{"compound": "BaCuV2O7", "space_group": "Pnma", "method": "r²SCAN and HSE06", "static dielectric constant": 9}
{"compound": "AgAlSeS", "space_group": "I212121", "method": "r2SCAN meta-GGA", "static dielectric constant": 8}
{"compound": "BeSnAsP", "space_group": "Cc", "method": "r2SCAN meta-GGA", "static dielectric constant": 12}
{"compound": "Bi3InTe6", "space_group": "R3m", "method": "r²SCAN and r²SCAN+rVV10", "static dielectric constant": 76}